First-principles data

## Nb4Ru5Zn [P4/mmm], (110) surface, 6.7 Å film
r²SCAN results
mean nearest-neighbour (NN) spacing: 2.603 Å
film thickness t from the outermost nuclear positions: 4.924 Å
shortest nearest-neighbor distance: 2.524 Å

## monoclinic CoNi7Si2Ge2 [Pm], Al substitutional on Si (next to 10 Ni), 1 of 4 replaced
WC results
N(E) within ~0.4 eV of EF: 0.489 states/eV per atom